DFT results

Q: What does PBEsol (partly with r²SCAN force constants) + T-matrix and Boltzmann transport give for a lanthanum atom occupying a carbon lattice site in 4H-SiC (P63mc, hexagonal) (4H polytype, hexagonal (h) C site, charge +3, La relaxed off the site, no free-carrier scattering, 1e20 defects/cm³) (remark: the same calculation in r2SCAN missed its lab check on dopants that give free carriers; the defect's scattering is probably a little low; from a small supercell, whose images affect the defect strongly)?
A: The mean phonon-defect scattering rate from the force-constant change alone (2 THz) is 1.2 ns⁻¹, the mean phonon-defect scattering rate from the force-constant change alone (3 THz) is 9.4 ns⁻¹, the mean phonon-defect scattering rate from the force-constant change alone (4 THz) is 97 ns⁻¹, the mean phonon-defect scattering rate from the force-constant change alone (6 THz) is 160 ns⁻¹, the mean phonon-defect scattering rate from the force-constant change alone (8 THz) is 210 ns⁻¹ and the mean phonon-defect scattering rate from the force-constant change alone (12 THz) is 200 ns⁻¹.